Simulation summary

According to r²SCAN, a Ga atom (bonded to 4 O; 3.88 Å from the defect) at interstitial H (charge -1; as a hydroxyl; nearest metals In at 2.5 Å, In at 2.5 Å, In at 2.6 Å, Zn at 2.9 Å and Ga at 3.1 Å) in glassy InGaZnO4 (remark: not checked against measurements; a learned potential made the glass; metals trap two of the electrons, and in HSE06 such forms are almost never as stable as charge +1; includes a lasting rearrangement of the glass; without the cell's charged background, about 0.2 eV higher per unit of positive charge; with the core hole its sign may differ) has an initial-state chemical shift of the Ga 1s binding energy from its mean in the defect-free film of -0.18 eV and an initial-state chemical shift of the Ga 1s XPS binding energy from the same atom's defect-free value of 0.27 eV. According to r²SCAN, a Ga atom (bonded to 6 O; 2.98 Å from the defect) at interstitial H (charge -1; as H on metal; nearest metals Ga at 1.5 Å, Ga at 2.9 Å, Ga at 2.9 Å, Ga at 3.0 Å and Ga at 3.3 Å) in glassy Ga2O3 (remark: not checked against measurements; a learned potential made the glass; usually not the lowest form at this charge; without the cell's charged background, about 0.2 eV higher per unit of positive charge; with the core hole its sign may differ) has an initial-state chemical shift of the Ga 1s binding energy from its mean in the defect-free film of -0.46 eV and an initial-state chemical shift of the Ga 1s XPS binding energy from the same atom's defect-free value of 0.06 eV.